Calculated properties

| Crystal | Symmetry | System | Functional | Remark | Result |
|---|---|---|---|---|---|
| MoCoCaSrO6 | I-4 | - | DFT (r2SCAN) | - | DOS within ~0.4 eV of EF 0.181 states/eV per atom; highest spin moment of any atom 2.673 μB |
| TiTa2C2 | C2/c | B substituting for C, 1 in 12 | r²SCAN+D3(BJ)-ATM | - | DOS within ~0.4 eV of EF 0.475 states/eV per atom |
| Zn3Sr4Ge | Pmm2 | neutral interstitial Zn (Zn_i), supercell of 32 atoms | vdW-DF | - | DOS within ~0.4 eV of EF 0.695 states/eV per atom |
| Ir2TaZrSi2 | P21/m | Al-on-Si substitution (AlSi) (9-fold site), 1 of 8 replaced | DFT (PBEsol) | - | DOS within ~0.4 eV of EF 0.505 states/eV per atom |
| filled beta-Mn-type Ni2Mo3N | - | neutral C interstitial (C_i), supercell of 24 atoms | r²SCAN+rVV10 | doubtful: the average over energy may be far from the value at the Fermi level itself, and can even change the other way | DOS within ~0.4 eV of EF 0.527 states/eV per atom |
| ZrAgInSn | Pmmm | - | DFT (PBEsol) | - | DOS within ~0.4 eV of EF 0.389 states/eV per atom; formation energy referenced to the P4/mmm phases of ZrAgIn2 and ZrAgSn2 -18.30 meV atom⁻¹ |
| SnGaAu4Sb2 | I4/mmm | - | DFT (r2SCAN) | - | DOS within ~0.4 eV of EF 0.432 states/eV per atom |
| Sn3CuAu2 | Cmcm | - | r²SCAN+SOC | - | DOS within ~0.4 eV of EF 0.354 states/eV per atom |
| B1 hafnium monocarbide | - | Ru-on-Hf substitution (RuHf), 1 of 16 replaced | DFT (r2SCAN) | - | DOS within ~0.4 eV of EF 0.279 states/eV per atom |
| Rh6NbHf | P-6m2 | Ru-on-Rh substitution (RuRh) (site 2 of 2), 1 of 18 replaced | HISS | - | DOS within ~0.4 eV of EF 0.571 states/eV per atom |
| Cu3Ru3Ir2 | P-3m1 | - | LDA (VWN) | - | DOS within ~0.4 eV of EF 0.841 states/eV per atom |
| L12 Rh3Ta | - | Cr-on-Rh substitution (CrRh), 1 of 24 replaced | DFT (r2SCAN) | - | DOS within ~0.4 eV of EF 0.542 states/eV per atom; spin polarization near EF 4.30 %; highest spin moment of any atom 2.948 μB |
| Ag2PO4 | I4/mmm | neutral H interstitial (H_i), supercell of 28 atoms | DFT (PBEsol) | - | DOS within ~0.4 eV of EF 0.355 states/eV per atom |
| Y5SnSe4 | I4/m | I substituting for Se, 1 in 12 | hybrid DFT (HSE06) | - | DOS within ~0.4 eV of EF 0.364 states/eV per atom |
| Zn2Mg2BaGe2 | R-3m | - | hybrid DFT (HSE06) | - | DOS within ~0.4 eV of EF 0.194 states/eV per atom |
| Fe5BrO8 | Pm | close pair | DFT (PBEsol) | - | DOS within ~0.4 eV of EF 0.707 states/eV per atom; spin polarization near EF -72.66 %; M_tot per cell 29.98 μB; highest spin moment of any atom 3.581 μB |
| Al5CuNi6 | Immm | Fe-on-Ni substitution (FeNi) (next to 6 Al, 2 Cu and 6 Ni), 8.33% Fe-doped | DFT (PBEsol) | - | DOS within ~0.4 eV of EF 0.552 states/eV per atom; spin polarization near EF -2.67 %; M_tot per cell 1.047 μB; highest spin moment of any atom 0.824 μB |
| NiAs-type AlP | P63/mmc | As substituting for Al, 1 in 18 | hybrid DFT (HSE06) | - | DOS within ~0.4 eV of EF 0.110 states/eV per atom |
| PuCo2 | Fd-3m | Pd substituting for Co, 1 in 16 | DFT-LDA | doubtful | DOS within ~0.4 eV of EF 2.343 states/eV per atom; spin polarization near EF 70.78 %; M_tot per cell 27.55 μB; highest spin moment of any atom 4.405 μB |
| RuFe3Y2As2P2 | C2 | - | DFT (PBEsol) | - | DOS within ~0.4 eV of EF 0.543 states/eV per atom; formation energy referenced to the I4mm phases of YRu2AsP and YFe2AsP 17.30 meV atom⁻¹ |
| NiAs-type CuSn | - | - | r²SCAN+SOC | - | DOS within ~0.4 eV of EF 0.319 states/eV per atom |
| Hf2S | P-3m1 | W substituting for Hf, 1 in 18 | DFT (PBEsol) | - | DOS within ~0.4 eV of EF 0.411 states/eV per atom |
| Pt2AuAg3 | P-3m1 | - | DFT (r2SCAN) | - | DOS within ~0.4 eV of EF 0.363 states/eV per atom |
| Rh2RuZr3 | P4/mmm | Mn-on-Ru substitution (MnRu), 1 of 4 replaced | DFT-LDA | - | DOS within ~0.4 eV of EF 0.793 states/eV per atom |
| W2Nb2S7Te | P1 | neutral S vacancy (VS) (site 1 of 7), supercell of 24 atoms | rVV10 | - | DOS within ~0.4 eV of EF 0.395 states/eV per atom |
| TiFe7 | Im-3m | neutral Fe vacancy (next to 6 Fe and 2 Ti), 32-atom cell | r²SCAN+rVV10 | doubtful | DOS within ~0.4 eV of EF 0.705 states/eV per atom; spin polarization near EF -50.48 %; M_tot per cell 61.03 μB; highest spin moment of any atom 2.784 μB |
| dicobalt boride | I4/mcm | vanadium-on-Co substitution, 6.25% V-doped | DFT (PBEsol) | - | DOS within ~0.4 eV of EF 1.018 states/eV per atom; spin polarization near EF -37.43 %; M_tot per cell 11.54 μB; highest spin moment of any atom 1.276 μB |
| CoNi2Ga6 | P-3m1 | - | DFT (r2SCAN) | - | DOS within ~0.4 eV of EF 0.488 states/eV per atom |
| La2PtAuGe4 | P-1 | - | hybrid DFT (HSE06) | doubtful | DOS within ~0.4 eV of EF 0.290 states/eV per atom |
| AuSb3Se3 | P21/m | Sn-on-Sb substitution (SnSb) (next to 2 Au and 3 Se), 1 of 12 replaced | DFT (r2SCAN) | - | DOS within ~0.4 eV of EF 0.321 states/eV per atom |
| Y4As3Sb | Cmmm | neutral As vacancy (VAs) (site 1 of 2), supercell of 32 atoms | DFT (r2SCAN) | - | DOS within ~0.4 eV of EF 0.158 states/eV per atom |
| Al6Ni2Rh3Pt | I4mm | - | r²SCAN+rVV10 | - | DOS within ~0.4 eV of EF 0.375 states/eV per atom; formation energy referenced to the P4/mmm phases of Rh2NiAl3 and Pt2NiAl3 -1.923 meV atom⁻¹ |